PBEsol (partly with r²SCAN force constants) + T-matrix and Boltzmann transport gives Cr incorporated on the Al sublattice ($\mathrm{Cr_{Al}}$) in corundum (aluminium oxide) (charge -1, 4 unpaired electrons, no free-carrier scattering, averaged over directions) (remark: the same calculation in r2SCAN missed its lab check on dopants that give free carriers; the defect's scattering is probably a little low; leaves out scattering by the defect's spin or reorientation; sensitive to a small gap between the defect's levels) a 300 K lattice thermal conductivity at a defect density of 1E17 cm-3 of 36.5 W m-1 K-1, a lattice thermal conductivity at room temperature for a defect concentration of 1 × 10¹⁸ cm⁻³ of 36.3 W m-1 K-1, a phonon thermal conductivity at room temperature and a defect density of 1 × 10¹⁹ cm⁻³ of 35.3 W m-1 K-1, a phononic thermal conductivity at room temperature with 1 × 10²⁰ defects per cubic centimeter of 29.0 W m-1 K-1 and a κ$_{L}$ at room temperature with 1 × 10²¹ defects/cm³ of 15.7 W m-1 K-1.